DFT results

MgTiO3, two-dimensional (2D) nanosheet
functional: MACE-MPA-0 (machine-learned potential)
remark: doubtful
formation energy per atom: -2.8 eV per atom

Sc5InN6 in P-3m1
functional: r²SCAN
formation energy per atom: -1.8 eV per atom

KLiZnS2 in I-4m2
functional: MS2
remark: doubtful: it includes the strain energy of another functional's geometry
formation energy per atom: -1.2 eV per atom

InGa3Al2As4N2 in Cm
functional: PBE+D3(BJ)
remark: doubtful: it includes the strain energy of another functional's geometry
formation energy per atom: -0.3 eV per atom

LaOBiS2, two-dimensional (2D) nanosheet
functional: PBEsol+D3(BJ)
remark: doubtful: it includes the strain energy of another functional's geometry
formation energy per atom: -1.8 eV per atom

LaYAl2O6 in R32
functional: SevenNet-0 (machine-learned potential)
formation energy per atom: -3.3 eV per atom

NiCu4 in R-3m
functional: MACE-MPA-0 (machine-learned potential)
formation energy per atom: 0.0 eV per atom

Ba2Si3Ge in Imm2
functional: GGA-PBE
remark: doubtful: it includes the strain energy of another functional's geometry
formation energy per atom: -0.3 eV per atom

Ti3ZrO8 in P-42m
functional: GGA-PBEsol
formation energy per atom: -3.2 eV per atom

W3Si4Ge2 in Fmm2
functional: GGA-PBE
formation energy per atom: -0.2 eV per atom

CaMnCoP2 in I-4m2
functional: GGA-PBEsol
formation energy per atom: -0.9 eV per atom

BiSb3Se2Te4 in Cm
functional: MACE-MPA-0+D3(BJ) (machine-learned potential)
formation energy per atom: -0.2 eV per atom